{"formula": "P at the grain boundary of a Σ3 (112)[1-10] symmetric tilt bicrystal of fcc Cu", "case": "solute coverage 1.6 atoms/nm²", "xc": "GGA-PBEsol", "remark": "the same calculation in r2SCAN missed its lab check", "E_seg at the most stable site (reference: most stable site in bulk Cu, negative = bound) [eV]": -0.33}